DFT results

According to DFT-r2SCAN, a (100)-oriented TiNb3B4 surface in Pmm2 (top layer TiNbB2, then Nb2B2) has a work function of 3.6 eV.
At the DFT-r2SCAN level, the (001) surface of Eu2Os3B5 in C2 (ending in B over Os) shows a work function of 5.8 eV.
At the DFT-r2SCAN level, a (111)-oriented L21 Co2CrGa surface (top layer Cr, then Co) shows a work function of 3.8 eV.
According to DFT-r2SCAN, the (101) surface of Zn2NiO4 in Imma (ending in Zn over Zn and 4 O) has a work function of 3.0 eV.
According to DFT-r2SCAN, a (111)-oriented L12-ordered Fe3Pt surface (top layer Fe3Pt, then Fe3Pt) has a work function of 4.9 eV.
According to DFT-r2SCAN, the (111) surface of DyCu4Ag in F-43m (ending in Ag over Cu) has a work function of 4.4 eV.
At the DFT-r2SCAN level, the (001) surface of Ca5Ag2Ga in I4/mcm (ending in 2 Ca over CaAg2) shows a work function of 2.8 eV.
At the r²SCAN+rVV10 level, a (40-1)-oriented Nb2PdSe2S4 surface in C2/m (top layer Se, then S, Nb, S and Pd) shows a work function of 5.7 eV.
According to DFT-r2SCAN, the (111) surface of A15 V3Ir in Pm-3n (ending in half a plane of Ir over 3 V) has a work function of 4.0 eV.
According to DFT-r2SCAN, a (10-11)-oriented SnNbSe2 surface in P63/mmc (top layer a half-occupied layer of Se, then Sn) has a work function of 4.9 eV.
At the DFT-r2SCAN level, a (101)-oriented V3Zn2 surface in I4/mmm (top layer Zn, then V) shows a work function of 4.2 eV.
At the DFT-r2SCAN level, a (0001)-oriented Ti6O surface in P-31m (top layer a half-occupied layer of O, then 3 Ti) shows a work function of 4.3 eV.
According to DFT-r2SCAN, the (101) surface of Mg8Pd in I4/mmm (ending in 3 Mg over Mg2Pd) has a work function of 3.5 eV.
At the DFT-r2SCAN level, a (0001)-oriented MgZn2-type DyOs2 surface (top layer Os, then Dy) shows a work function of 3.1 eV.
According to DFT-r2SCAN, a (110)-oriented Hf3InB surface in Pm-3m (top layer 2 Hf, then HfInB) has a work function of 3.4 eV.
According to DFT-r2SCAN, a (211)-oriented PdP3 surface in Im-3 (top layer P, then P and P) has a work function of 5.1 eV.
At the DFT-r2SCAN level, the (100) surface of NdNi2In in Pmma (ending in Ni over NdNiIn) shows a work function of 3.9 eV.
According to DFT-r2SCAN, a (100)-oriented La2RhCuZn4 surface in Amm2 (top layer a half-occupied layer of Zn, then LaCu) has a work function of 3.5 eV.
According to DFT-r2SCAN, a (110)-oriented Bi3PdO7 surface in C2221 (top layer 2 O, then O) has a work function of 4.7 eV.
At the DFT-r2SCAN level, a (001)-oriented MgPdSi surface in P21/c (top layer Pd, then Mg) shows a work function of 4.1 eV.
According to DFT-r2SCAN, a (011)-oriented LaRh5Si2 surface in Immm (top layer a half-occupied layer of La, then Rh) has a work function of 3.3 eV.
At the DFT-r2SCAN level, a (001)-oriented Ta3MnRu4 surface in Pmmm (top layer Ta, then Ru) shows a work function of 4.5 eV.
According to DFT-r2SCAN, a (11-20)-oriented Ni3Pt4 surface in R3 (top layer Ni, then Pt and Pt) has a work function of 4.8 eV.
At the DFT-r2SCAN level, a (100)-oriented Nb3Cr3C surface in Fd-3m (top layer Nb, then 2 Cr) shows a work function of 4.0 eV.